orthorhombic Ca$_{2}$Ru$_{2}$O$_{7}$ in Ima2 by r2SCAN meta-GGA -> 11 component of the elastic stiffness tensor in Voigt notation 259 GPa, 12 component of the elastic stiffness tensor in Voigt notation 103 GPa, 13 component of the elastic stiffness tensor in Voigt notation 120 GPa, 22 component of the elastic stiffness tensor in Voigt notation 230 GPa, 23 component of the elastic stiffness tensor in Voigt notation 86.5 GPa, 33 component of the elastic stiffness tensor in Voigt notation 336 GPa